Calculated properties

clean (110) InP, reaction H2O(g) → OH* + H* (dissociative adsorption; OH goes to the In atom and H to the P atom) at two bonded surface atoms (bare In and bare P), in-plane supercell area of 1.47 nm² by transition-state theory on r2SCAN+rVV10 (remark: this method missed its lab check on barriers) -> log10 of the barrier-crossing rate in s⁻¹ per vacant site from the gas phase at 400 °C and 1 Torr -0.7, log10 of the barrier-crossing rate in s⁻¹ per vacant site from the gas phase at 550 °C and 1 Torr 0.0, log10 of the barrier-crossing rate in s⁻¹ per vacant site from the gas phase at 700 °C and 1 Torr 0.4, log10 of the rate constant (s⁻¹) for reaction from the adsorbed state at 400 °C 2.8, log10 of the rate constant (s⁻¹) for reaction from the adsorbed state at 550 °C 4.6, log10 of the rate constant (s⁻¹) for reaction from the adsorbed state at 700 °C 5.9
(110) surface of diamond covered with hydrogen except at the reaction site, reaction H(g) + CH3* → CH2* + H2(g) (abstraction by a radical) at a surface C atom, next to an H-covered C atom, in-plane cell area 1.07 nm² by transition-state theory on HSE06-D3(BJ)//r2SCAN+rVV10 (remark: r2SCAN+rVV10 missed its lab check on barriers) -> log10 r (r in s⁻¹ per free site), from the gas phase at 1 Torr and 700 °C 4.3, log10 r (r in s⁻¹ per free site), from the gas phase at 1 Torr and 900 °C 4.4, log10 r (r in s⁻¹ per free site), from the gas phase at 1 Torr and 1100 °C 4.4
otherwise H-terminated Si(110), reaction C2H2(g) → C2H2* (addition to dangling bonds; one C atom bonds to each site) at two top atoms that face each other across a trough (bare Ge and bare Ge), A = 1.25 nm² per surface cell by transition-state theory on HSE06-D3(BJ)//r2SCAN+rVV10 (remark: r2SCAN+rVV10 missed its lab check on barriers; a lower path may exist) -> log10 r (r in s⁻¹ per free site), from the gas phase at 1 Torr and 400 °C 4.6, log10 r (r in s⁻¹ per free site), from the gas phase at 1 Torr and 600 °C 4.5, log10 r (r in s⁻¹ per free site), from the gas phase at 1 Torr and 800 °C 4.6, log10 r (r in s⁻¹ per free site), from the gas phase at 1 Torr and 1000 °C 4.6, log10 of the rate constant in s⁻¹ from the adsorbed state at 400 °C 11.2
bare cubic TaN(100), distorted, etch step CH3F(g) → CH3 (on 1 Ta) + F (on 1 Ta) (CH3F breaking its C-F bond), 1.54 nm² cell by transition-state theory on rev-vdW-DF2//r2SCAN+rVV10 (remark: not checked against measurements; its electronic state is in doubt; the ideal slab's distortion is peculiar to this cell) -> log10 r (r in s⁻¹ per free site) from the gas phase at 1 Torr, 25 °C -0.4, log10 r (r in s⁻¹ per free site) from the gas phase at 1 Torr, 250 °C 1.1, log10 r (r in s⁻¹ per free site) from the gas phase at 1 Torr, 600 °C 2.1, log10 of the rate constant (s⁻¹) from the adsorbed state at 25 °C 7.1, log10 of the rate constant (s⁻¹) from the adsorbed state at 250 °C 9.8
clean AlN(0001)-(2×2) surface with Al adatoms, reaction NH2N(CH3)2(g) → NH2* + N(CH3)2* (dissociative adsorption; NH2 goes to the Al rest atom and N(CH3)2 to the Al adatom) at an adatom and the nearest rest atom (bare Al and bare Al), in-plane supercell area of 1.00 nm² by transition-state theory on RPBE//r2SCAN+rVV10 (remark: r2SCAN+rVV10 missed its lab check on barriers) -> log10 of the barrier-crossing rate in s⁻¹ per vacant site from the gas phase at 1600 °C and 1 Torr 2.2, log10 of the rate constant (s⁻¹) for reaction from the adsorbed state at 1100 °C 12.0, log10 of the rate constant (s⁻¹) for reaction from the adsorbed state at 1350 °C 12.2, log10 of the rate constant (s⁻¹) for reaction from the adsorbed state at 1600 °C 12.4
low-cristobalite SiO2(101) carrying 4.9 single silanol (≡Si–OH) sites per nm², etch step (*CH2)Si(CH3)3 + H2O(g) → *CH3 + Si(CH3)3(OH)(g) (H2O breaking the last Si-C back bond), simulation cell of 1.63 nm² by transition-state theory on rev-vdW-DF2//r2SCAN+rVV10 (remark: r2SCAN+rVV10 missed its lab check on barriers) -> log₁₀ of the barrier-crossing rate (s⁻¹ per free site) from the gas phase at 25 °C and 1 Torr -22.0, log₁₀ of the barrier-crossing rate (s⁻¹ per free site) from the gas phase at 250 °C and 1 Torr -12.2, log₁₀ of the barrier-crossing rate (s⁻¹ per free site) from the gas phase at 600 °C and 1 Torr -6.9, log10 of the rate constant in s⁻¹ for reaction from the adsorbed state at 25 °C -20.1, log10 of the rate constant in s⁻¹ for reaction from the adsorbed state at 250 °C -6.6, log10 of the rate constant in s⁻¹ for reaction from the adsorbed state at 600 °C 0.6
otherwise H-terminated Si(001)-(2×1) with rebonded SB steps, reaction Ge2H6(g) → Ge2H5* + H* (dissociative adsorption) at the two atoms of the upper terrace's last dimer (bare Si and bare Si), A = 4.73 nm² per surface cell by transition-state theory on HSE06-D3(BJ)//r2SCAN+rVV10 (remark: r2SCAN+rVV10 missed its lab check on barriers) -> log10 r (r in s⁻¹ per free site), from the gas phase at 1 Torr and 400 °C 3.6, log10 r (r in s⁻¹ per free site), from the gas phase at 1 Torr and 600 °C 3.1, log10 r (r in s⁻¹ per free site), from the gas phase at 1 Torr and 800 °C 2.8, log10 r (r in s⁻¹ per free site), from the gas phase at 1 Torr and 1000 °C 2.7, log10 of the rate constant in s⁻¹ from the adsorbed state at 400 °C 11.1, log10 of the rate constant in s⁻¹ from the adsorbed state at 600 °C 11.4
clean NiO(100) surface, etch step NF3(g) → F (on 1 Ni) + NF2 (on 1 Ni) (NF3 breaking its N-F bond), surface area of 1.38 nm² per cell by transition-state theory on HSE06-D3(BJ)//r2SCAN+rVV10 (remark: not checked against measurements; a spin crossing wasn't calculated; no Hubbard U) -> log10 r (r in s⁻¹ per free site) from the gas phase at 1 Torr, 25 °C -8.5, log10 r (r in s⁻¹ per free site) from the gas phase at 1 Torr, 250 °C -4.0, log10 r (r in s⁻¹ per free site) from the gas phase at 1 Torr, 600 °C -1.4, log10 of the rate constant (s⁻¹) from the adsorbed state at 25 °C -1.3, log10 of the rate constant (s⁻¹) from the adsorbed state at 250 °C 4.8, log10 of the rate constant (s⁻¹) from the adsorbed state at 600 °C 8.1
adsorbate-free Ge(001)-(2×1), reaction SbH3(g) → SbH2* + H* (dissociative adsorption) at the two atoms of one dimer (bare Ge and bare Ge), A = 2.56 nm² per surface cell by transition-state theory on RPBE//r2SCAN+rVV10 (remark: r2SCAN+rVV10 missed its lab check on barriers; a barrierless path may exist) -> log10 r (r in s⁻¹ per free site), from the gas phase at 1 Torr and 300 °C -1.8, log10 r (r in s⁻¹ per free site), from the gas phase at 1 Torr and 400 °C -1.1, log10 r (r in s⁻¹ per free site), from the gas phase at 1 Torr and 500 °C -0.7
SiC (4H polytype, (0001) surface, each top Si singly H-terminated), etch step (*C)3Si• + BCl3(g) → (*C)3SiCl + BCl2(g) (the dangling bond taking Cl from BCl3), simulation cell of 0.98 nm² by transition-state theory on RPBE//r2SCAN+rVV10 (remark: r2SCAN+rVV10 missed its lab check on barriers; on the hexagonally stacked one of this polytype's two terraces; semilocal DFT tends to lower or remove radicals' barriers) -> log₁₀ of the barrier-crossing rate (s⁻¹ per free site) from the gas phase at 25 °C and 1 Torr -15.9, log₁₀ of the barrier-crossing rate (s⁻¹ per free site) from the gas phase at 250 °C and 1 Torr -8.2, log₁₀ of the barrier-crossing rate (s⁻¹ per free site) from the gas phase at 600 °C and 1 Torr -3.9
bare bixbyite Y2O3(111), etch step CH3F(g) → CH3 (on 1 O) + F (on 3 Y) (CH3F breaking its C-F bond), 1.94 nm² cell by transition-state theory on HSE06-D3(BJ)//r2SCAN+rVV10 (remark: not checked against measurements) -> log₁₀ of the barrier-crossing rate (s⁻¹ per free site) from the gas phase at 250 °C and 1 Torr -7.9, log₁₀ of the barrier-crossing rate (s⁻¹ per free site) from the gas phase at 600 °C and 1 Torr -3.5, log10 of the rate constant in s⁻¹ for reaction from the adsorbed state at 25 °C -16.7, log10 of the rate constant in s⁻¹ for reaction from the adsorbed state at 250 °C -4.3, log10 of the rate constant in s⁻¹ for reaction from the adsorbed state at 600 °C 2.4
unmodified α-MoO3(010) surface, ligand transfer O* + POCl3 → O-POCl2* + Cl*, which hands Cl to a top Mo atom (originally bonded to 6 O), surface area of 1.29 nm² per cell by transition-state theory on rev-vdW-DF2//r2SCAN+rVV10 (remark: not checked against measurements; the slab may be too thin) -> log10 r (r in s⁻¹ per free site) from the gas phase at 1 Torr, 150 °C -20.5, log10 r (r in s⁻¹ per free site) from the gas phase at 1 Torr, 250 °C -16.6, log10 r (r in s⁻¹ per free site) from the gas phase at 1 Torr, 350 °C -13.8, log10 of the rate constant (s⁻¹) from the adsorbed state at 150 °C -12.6, log10 of the rate constant (s⁻¹) from the adsorbed state at 250 °C -7.9, log10 of the rate constant (s⁻¹) from the adsorbed state at 350 °C -4.8
InAs(110) clean surface, reaction NH3 → NH2* + H* (dissociative adsorption), A = 1.57 nm² per surface cell by transition-state theory on RPBE//r2SCAN+rVV10 (remark: r2SCAN+rVV10 missed its lab check on barriers) -> log10 r (r in s⁻¹ per free site), from the gas phase at 1 Torr and 200 °C -11.1, log10 r (r in s⁻¹ per free site), from the gas phase at 1 Torr and 300 °C -8.7, log10 r (r in s⁻¹ per free site), from the gas phase at 1 Torr and 400 °C -6.9, log10 of the rate constant in s⁻¹ from the adsorbed state at 100 °C -11.5, log10 of the rate constant in s⁻¹ from the adsorbed state at 200 °C -6.3, log10 of the rate constant in s⁻¹ from the adsorbed state at 300 °C -2.9
(2×1) phase of H-covered Ge(001), reaction SiH4(g) + H* → SiH3* + H2(g) (exchange with a surface group; the molecule's Si atom gives one of its own H atoms to the leaving group, and takes the surface's) at a surface Sn atom next to Ge, A = 2.56 nm² per surface cell by transition-state theory on r2SCAN+rVV10 (remark: not checked against measurements; a lower path may exist) -> log10 r (r in s⁻¹ per free site), from the gas phase at 1 Torr and 300 °C -13.7, log10 r (r in s⁻¹ per free site), from the gas phase at 1 Torr and 400 °C -10.8, log10 r (r in s⁻¹ per free site), from the gas phase at 1 Torr and 500 °C -8.6, log10 of the rate constant in s⁻¹ from the adsorbed state at 300 °C -6.1
amorphous Si3N4 with F and NH surface densities of 4.3 and 4.3 nm⁻², respectively, etch step (*N)2(*NH)SiF + HCl(g) → (*N)(*NH)SiClF + *NH (HCl breaking the Si-N back bond (to *N)), central Si with r(Si–F) = 1.59 Å and r(Si–N) = 1.69, 1.80, 1.84 Å before reaction, scissile bond 1.80 Å, A_cell = 1.16 nm² by transition-state theory on rev-vdW-DF2//r2SCAN+rVV10 (remark: r2SCAN+rVV10 missed its lab check on barriers; its edge-sharing tetrahedra may be unusually reactive; one patch of a glass that a learned potential made; one site of one small amorphous model; the surface is metastable, as it has a lower form) -> log₁₀ of the barrier-crossing rate (s⁻¹ per free site) from the gas phase at 25 °C and 1 Torr -12.1, log₁₀ of the barrier-crossing rate (s⁻¹ per free site) from the gas phase at 250 °C and 1 Torr -6.2, log₁₀ of the barrier-crossing rate (s⁻¹ per free site) from the gas phase at 600 °C and 1 Torr -2.9, log10 of the rate constant in s⁻¹ for reaction from the adsorbed state at 25 °C -8.4, log10 of the rate constant in s⁻¹ for reaction from the adsorbed state at 250 °C 0.1, log10 of the rate constant in s⁻¹ for reaction from the adsorbed state at 600 °C 4.6
α-AlF3(01-12) with an added AlF3 monomer, ligand transfer F* + B(CH3)3 → CH3* + BF(CH3)2, which hands CH3 to the added Al atom (originally bonded to 5 F), surface area of 1.92 nm² per cell by transition-state theory on HSE06-D3(BJ)//r2SCAN+rVV10 (remark: r2SCAN+rVV10 missed its lab check on barriers; a higher saddle may lie on the way; the saddle covers only a later part of the step) -> log10 r (r in s⁻¹ per free site) from the gas phase at 1 Torr, 150 °C -7.7, log10 r (r in s⁻¹ per free site) from the gas phase at 1 Torr, 250 °C -6.0, log10 r (r in s⁻¹ per free site) from the gas phase at 1 Torr, 350 °C -4.9, log10 of the rate constant (s⁻¹) from the adsorbed state at 150 °C -1.8, log10 of the rate constant (s⁻¹) from the adsorbed state at 250 °C 1.1, log10 of the rate constant (s⁻¹) from the adsorbed state at 350 °C 3.0